DFT results

elemental silicon-I, Sc at an interstitial site (Sc_i), charge +2, spin 1/2, about C3v symmetry, nucleus: Si with 4 Si at 2.35 to 2.47 Å and 1 Sc at 2.77 Å, 2.77 Å from the atom with the most spin, mean of 3 alike | PBEsol on HSE06 geometries | integrated spin magnetization in the atom's Voronoi volume 0.024 electrons
monoclinic hafnium(IV) oxide, substitutional Na on the Hf site (NaHf), charge -2, spin 1/2, about C1 symmetry, nucleus: Hf with 7 O at 1.94 to 2.28 Å, 2.1 Å from the atom with the most spin | PBEsol on HSE06 geometries (remark: this charge is never the stable one) | integrated spin magnetization in the atom's Voronoi volume -0.008 electrons
4H-carborundum, B–B complex (BC–BC), 4H polytype, charge -1, spin 1/2, on the quasi-cubic site of C and the quasi-cubic site of C, about Cs symmetry, nucleus: Si with 4 C at 1.88 to 1.89 Å, 4.78 Å from the atom with the most spin, mean of 2 alike | HSE06 | integrated spin magnetization in the atom's Voronoi volume 0.008 electrons | p-orbital spin population in the atom's PAW sphere 0.004 electrons | d-projected spin magnetization within the atom's PAW sphere 0.002 electrons